A random distribution of Zn on the Rh sublattice of rhodium (Rh) in Fm3̄m (2.9 defects per 100 lattice sites) was studied in PBEsol, where its minimum interatomic distance r_min for Zn-Zn pairs equals 2.67 Å, its smallest separation between any zinc atom and its nearest rhodium neighbour equals 2.66 Å and its minimum interatomic distance r_min for Rh-Rh pairs equals 2.64 Å.
Within PBEsol, a random distribution of Zn on the Cu sublattice of copper (Cu) in Fm3̄m (25.0 defects per 100 lattice sites) is found to have a minimum interatomic distance r_min for Zn-Zn pairs of 2.54 Å, a smallest separation between any zinc atom and its nearest copper neighbour of 2.48 Å and a minimum interatomic distance r_min for Cu-Cu pairs of 2.49 Å.